Within RPBE, interstitial N in Fe in Im-3m (ferromagnetic, most stable site, N next to 6 Fe) is found to have a minimum N-Fe distance of 1.77 Å and a distance between the N atom and the closest Fe site of the perfect lattice of 1.43 Å.